ordered Ti₂Ga₀.₅Al₀.₅N in P-6m2 | HSE | near-Fermi-level density of states (DOS, window half-width ≈ 0.2 eV): 0.327 states/eV per atom
YNi₂CuGa₄ intermetallic in R-3m, (11-20) face, 10.1 Å slab | r2SCAN+rVV10 | near-Fermi-level density of states (DOS, window half-width ≈ 0.2 eV): 0.427 states/eV per atom